DFT results

PbSi5C3Ge3 in Pm | DFT-LDA | density of states within about 0.4 eV of the Fermi level 0.179 states/eV per atom
TaLi₂SbO₆ in R3̄, rhombohedral | AM05 | mean electron mass 0.64 m_e